{"formula": "Nb2ReZn", "sg": "P4/mmm", "xc": "BLYP", "remark": "without LO-TO splitting", "highest phonon wavenumber at q = 0 (without LO–TO splitting) [cm⁻¹]": 211}
{"formula": "silver aluminum oxide", "sg": "Pna21", "case": "+3.6% shear strain between [001] and [010]", "xc": "GGA-PBEsol", "frequency of the lowest Γ-point optical mode (negative values denote imaginary frequencies) [cm⁻¹]": 46.11}
{"formula": "TiTa2CN2", "sg": "P-3m1", "xc": "HSE06 hybrid DFT", "formation energy per atom [eV/atom]": -1.18}
{"formula": "tin(II) telluride", "sg": "Pnma", "measured": "SnTe (Fm-3m): band gap = 0.18 eV", "xc": "LDA (VWN)", "remark": "doubtful: the gap is so narrow that the bands may be crossed or inverted", "calculated Eg [eV]": 0.13}
{"formula": "RhZr", "sg": "Pm-3m", "measured": "RhZr (phase not stated): band gap = 0 eV (a metal, no gap)", "xc": "HSE12s", "calculated Eg [eV]": 0.00}
{"formula": "TiMo5Si4", "sg": "P4/mmm", "xc": "GGA-PBEsol", "formation energy per atom [eV/atom]": -0.21}
{"formula": "Ba2InO4", "sg": "I4/mmm", "xc": "GGA-PBEsol", "c44 [GPa]": 39.20, "Poisson's ratio from the Hill-averaged bulk and shear moduli": 0.300, "aggregate compressional wave velocity VP [km/s]": 4.848, "aggregate shear-wave velocity VS [km/s]": 2.593, "elastic Debye temperature θD [K]": 338.2}
{"formula": "RhPt", "sg": "Pm-3m", "xc": "GGA-PBEsol", "cell volume per atom [Å^3/atom]": 14.6}
{"formula": "InGa3As2Sb2", "sg": "R3m", "case": "+3% biaxial strain in the (11-20) plane, other dimensions held", "xc": "PET-OMat-S (machine-learned potential)", "remark": "without LO-TO splitting", "highest phonon wavenumber at q = 0 (without LO–TO splitting) [cm⁻¹]": 222}
{"formula": "Ta2TiSi2C5", "sg": "P3m1", "case": "-4.5% biaxial strain in the (11-20) plane", "xc": "HSE06 hybrid DFT", "cell volume per atom [Å^3/atom]": 11.7}
{"formula": "magnesium indium oxide", "sg": "Cmcm", "xc": "GGA-PBEsol", "calculated Eg [eV]": 1.38}
{"formula": "LiHfPtIn", "sg": "F-43m", "case": "on the lattice of LiHfPtAl", "xc": "HSE06 hybrid DFT", "calculated minimum direct energy gap [eV]": 2.601}
{"formula": "SrLaPd2Sb2", "sg": "P-3m1", "xc": "OFR2", "DOS within ~0.2 eV of EF [states/eV per atom]": 0.335}
{"formula": "rock-salt TiC", "sg": "Fm-3m", "case": "+1% uniaxial strain along [111]", "xc": "GFN1-xTB (tight binding)", "E_strained − E_unstrained [meV atom⁻¹]": 1.123, "tension-positive uniaxial stress [GPa]": 3.515}
{"formula": "Cu3Au-type VIr3", "case": "+3% uniaxial strain along [001], other dimensions held", "xc": "HSE06 hybrid DFT", "calculated Eg [eV]": 0.00}
{"formula": "BaO3", "sg": "Aea2", "case": "at 2.5 GPa", "xc": "r2SCAN+D3(BJ)", "remark": "without LO-TO splitting", "highest phonon wavenumber at q = 0 (without LO–TO splitting) [cm⁻¹]": 931}
{"formula": "H6O2ICl", "sg": "R3m", "xc": "DFT-LDA", "remark": "doubtful: it relaxed to a cell whose proportions differ from the given one's by over 8%", "cell volume per atom [Å^3/atom]": 12.4}
{"formula": "chalcopyrite AGSe", "measured": "band gap = 1.8 eV (chalcopyrite, 298 K, direct)", "xc": "optB88-vdW", "calculated Eg [eV]": 0.33}
{"formula": "RbLi2SbBr6", "sg": "R-3", "case": "+0.8% biaxial strain in the (0001) plane", "xc": "DSH", "calculated minimum direct energy gap [eV]": 4.991}
{"formula": "HfGe", "sg": "Pnma", "xc": "r2SCAN meta-GGA", "remark": "without LO-TO splitting", "highest phonon wavenumber at q = 0 (without LO–TO splitting) [cm⁻¹]": 242}
{"formula": "LiYLuF7", "sg": "Amm2", "xc": "HSE06 hybrid DFT", "calculated Eg [eV]": 8.17}
{"formula": "Sn4Se3S3", "sg": "P2/m", "xc": "rVV10", "crystal density [g/cm3]": 5.243, "average nearest-neighbour interatomic distance [Å]": 2.751, "lattice parameter a [Å]": 6.962, "lattice constant b [Å]": 4.030, "cell parameter along the c axis [Å]": 9.390, "∠(a, c) of the conventional cell [deg]": 103.8}
{"formula": "BaAuO2", "sg": "P63/mmc", "case": "+1.12% shear strain between [0001] and [11-20]", "xc": "GGA-PBEsol", "DOS within ~0.2 eV of EF [states/eV per atom]": 1.450, "E_strained − E_unstrained [meV atom⁻¹]": 0.057, "shear stress τ [GPa]": 0.071}
{"formula": "AgScGeO4", "sg": "I-4", "xc": "r2SCAN meta-GGA", "cell volume per atom [Å^3/atom]": 16.3}